Task: estimate the ωB97X-D3(BJ) result for the gas-phase reaction MoO2Br2 + Si(NH2)(OSiH3)3 → MoO2(NHSi(OSiH3)3)Br + HBr (second reactant: a molecular model of an amino group on oxide; surface modeled: silicon oxynitride) (remark: another of the model's groups binds in the highest saddle, which may lie too low).
Answer: S(TS) − S(separated reactants) at 298 K and 1 bar on the singlet spin surface -228.5 J/(mol K) and zero-point energy correction to the activation enthalpy from separated reactants (singlet pathway) -5.7 kJ/mol

Q: What does ωB97X-D3(BJ) give for the gas-phase abstraction pathway from SiF4 + CH3 to SiF3 + CH3F?
A: The ΔS‡(298 K, 1 bar) relative to separated reactants on the doublet surface is -109.6 J/(mol K) and the ZPVE term in the enthalpy barrier for the doublet channel with respect to infinitely separated reactants is 10.9 kJ/mol.

Q: What does ωB97X-D3(BJ) give for the gas-phase protolysis Mo(CH2CHCH2)Cp(CO)2 + HCOOH → Mo(CH2CHCH2)(HCOO)(CO)2 + CpH?
A: The S(TS) − S(separated reactants) at 298 K and 1 bar on the singlet spin surface is -182.3 J/(mol K) and the zero-point energy correction to the activation enthalpy from separated reactants (singlet pathway) is -11.3 kJ/mol.

Q: What does ωB97X-D3(BJ) give for the gas-phase ligand exchange via proton transfer MoF6 + (CH3)3CNH2 → Mo((CH3)3CNH)F5 + HF?
A: The S(TS) − S(separated reactants) at 298 K and 1 bar on the singlet spin surface is -179.4 J/(mol K) and the zero-point energy correction to the activation enthalpy from separated reactants (singlet pathway) is 1.5 kJ/mol.